Compound & Case & Method & Remark & Increase in infrared intensity per cell (equivalent single line of the same height) [km/mol] \\
\hline
($\bar{1}$11) facet of monoclinic HfO$_2$ hydroxylated to 2.3 terminal and 2.3 bridging OH sites per nm² & gain peak (mostly the O-H stretch of OH bonded to Al and Hf) in the infrared difference spectrum (after less before, reacting groups only, field normal to the surface, 20 cm-1 line width) of the step O-H* + AlMe3 → O-AlMe2* + CH4, 1.3 nm² cell & r2SCAN+rVV10 & not checked against measurements; the product may have lower forms & 1.6 \\